Calculated properties

## C7H7N3O (space group P21/c, No. 14)
r²SCAN+rVV10 results
hole effective mass at 23° from the normal to the bc plane: 2.8 m₀
hole effective mass at 14° from [10−1]: 3.5 m₀
b-axis hole effective mass: 15 m₀

## C14H12CuN8S2 (space group C2/c, No. 15)
r²SCAN+rVV10 results
b-axis hole effective mass: 6.8 m₀
valence-band hole effective mass at an angle of 5° to c: 11 m₀